DFT results

When an O atom (bonded to 2 In and 2 Ga; 3.82 Å from the defect) at an O vacancy holding two H (charge +2; as one H on metal and a hydroxyl; the missing O was bonded to 2 In and 2 Ga; nearest metals Ga at 1.7 Å, In at 2.3 Å, In at 2.4 Å, Ga at 2.6 Å and In at 3.5 Å) in amorphous In-Ga-Zn oxide (In:Ga:Zn = 3:2:1) is calculated with LAK on r2SCAN geometries (remark: such values missed their lab check; a learned potential made the glass), the C_Q (e²qQ/h) of ¹⁷O is -2.90 MHz. When an O atom (bonded to 2 In and 1 Ga; 2.90 Å from the defect) at an O vacancy with one H 2.7 Å away (charge -1; as H on metal; the missing O was bonded to 1 In, 1 Ga and 1 Zn; the metals nearest to the vacant site are In at 1.3 Å, Ga at 1.6 Å, Zn at 2.7 Å, In at 3.1 Å and Ga at 3.4 Å) in amorphous InGaZnO4 (cooled at 270 K/ps) is calculated with HSE06 on r2SCAN geometries (remark: such values missed their lab check; a learned potential made the glass; metals trap two of the electrons, and in HSE06 such forms are almost never as stable as charge +1), the C_Q (e²qQ/h) of ¹⁷O is 4.44 MHz. We ran DFT (r2SCAN) on an O atom (bonded to 1 In and 2 Ga at 1.80 to 2.05 Å) in amorphous In-Ga oxide (In:Ga = 1:2) (defect-free, quenched sample 8) (remark: such values missed their lab check; a learned potential made the glass) and found that its C_Q (e²qQ/h) of ¹⁷O is 5.47 MHz and its quadrupolar asymmetry parameter η_Q is 0.56. When an O atom (bonded to 3 Ga; 2.73 Å from the defect) at interstitial H (charge -1; as a hydroxyl; nearest metals Ga at 2.4 Å, In at 2.7 Å, Ga at 3.0 Å, Ga at 3.3 Å and Ga at 3.4 Å) in a-In–Ga–Zn–O with cation ratio In:Ga:Zn = 1:4:1 is calculated with LAK on r2SCAN geometries (remark: such values missed their lab check; a learned potential made the glass; metals trap two of the electrons, and in HSE06 such forms are almost never as stable as charge +1; includes a lasting rearrangement of the glass), the C_Q (e²qQ/h) of ¹⁷O is 3.95 MHz. We ran LAK on r2SCAN geometries on an O atom (bonded to 2 Ga and 1 Zn; 2.75 Å from the defect) at interstitial H (charge -1; as a hydroxyl; nearest metals Ga at 2.5 Å, Zn at 2.6 Å, Zn at 2.7 Å, Ga at 2.7 Å and Ga at 3.6 Å) in amorphous Ga-Zn-O with Ga:Zn = 1:1 (remark: such values missed their lab check; a learned potential made the glass; metals trap two of the electrons; includes a lasting rearrangement of the glass) and found that its C_Q (e²qQ/h) of ¹⁷O is 4.63 MHz.